Crystal	Symmetry	System	Method	Remark	Computed band gap E_g [eV]
Bi₃Sb₅	No. 160	biaxial ε_∥ = +1.5%, (0001) plane	PBE0	doubtful: the k-points may have missed a band edge, or a crossing of bands	0.95
NbSi₆C₇	No. 160	biaxial ε_∥ = +1%, (0001) plane	PBE	-	0.00
SbYS3	R3c	at 0.5 GPa	HSE06@PBE	-	1.71
Sb₈Se₆Te₅S	-	atomically thin sheet, +3% equibiaxial in-plane strain	LDA	-	0.46